First-principles data

[r²SCAN] orthorhombic In₉GaSnPb in #25 (remark: doubtful: it includes the strain energy of another functional's geometry): ΔE_mix vs. Pmmm In₉GaSn₂ and Pmmm In₉GaPb₂ = 2.088 meV per atom